Computed values

Crystal, Space group, Method, Remark, Formation enthalpy [eV atom⁻¹], measured
Sn3GeSi2, C2221, DFT (PBEsol), doubtful: it relaxed to a cell whose proportions differ from the given one's by over 8%, 0.11, -
rubidium silver hafnium telluride Rb2Ag2HfTe4, C2/m, DFT (PBEsol), -, -0.69, -
LuSbO4, I41/a, BLYP, doubtful: it includes the strain energy of another functional's geometry, -2.18, -
YInIr2O7, Imma, DFT-LDA, doubtful: it includes the strain energy of another functional's geometry, -2.00, -
intermetallic InCu2Sn4, R-3m, PET-OMat-S (machine-learned potential), -, 0.01, -
sodium tantalum bromide Na2TaBr6, Fm-3m, SevenNet-l3i5 (machine-learned potential), -, -1.21, -
ordered MgGeTe0.75S0.25Se, P1, DFT (PBEsol), -, -0.59, -
Ca3Au2Mg2Sb4, P-3m1, SG4, -, -0.73, -
cesium cerium chloride Cs2CeCl6, P-3m1, SG4, -, -2.00, Cs2CeCl6 (phase not stated): formation enthalpy = -1974.1 kJ/mol (298 K)
zirconium platinum selenide ZrPt2Se6, C2/m, rev-vdW-DF2, -, -0.66, -
intermetallic TaRh3, P63/mmc, MACE-MPA-0 (machine-learned potential), -, -0.57, -
ordered In0.625Al0.375As0.625Sb0.375, R3m, rMS-RPBEl, doubtful: it includes the strain energy of another functional's geometry, -0.21, -